First-principles data

1. α-cristobalite SiO2(101) with a single-silanol density of 4.9 nm⁻², reaction O-GaMe2* + OH → O-GaMe(CH2)* + H2O (hydrogen abstraction by a radical; following O-H* + GaMe3 → O-GaMe2* + CH4; the grafted Ga is bonded to one O and one OH of the surface), in-plane supercell area of 1.63 nm²: r2SCAN+rVV10 (remark: the saddle may be that of another motion; charges from the smooth valence density) effective Bader charge at the TS geometry of the C atom taking part in the reaction -0.36 e, effective Bader charge at the TS geometry of the H atom taking part in the reaction 0.05 e, effective Bader charge at the TS geometry of the O atom taking part in the reaction -0.67 e
2. Co (0001) surface, no adsorbates, etch step CF4(g) → CF3 (near the surface, with no covalent bond to it) + F (on 3 Co) (CF4 breaking its C-F bond), surface area of 0.84 nm² per cell: r2SCAN+rVV10 q_TS(C) of the reacting atom (Bader) 2.25 e, q_TS(F) of the reacting atom (Bader) -0.67 e
3. bare RuO2(110), etch step CF4(g) → CF3 (on 1 Ru) + F (on 1 Ru), where the CF3 is held only through its F, with no bond from its C to the surface (CF4 breaking its C-F bond), 1.18 nm² cell: r2SCAN+rVV10 (remark: r2SCAN+rVV10's magnetism here may be an artefact) q_TS(C) of the reacting atom (Bader) 2.16 e, q_TS(F) of the reacting atom (Bader) -0.57 e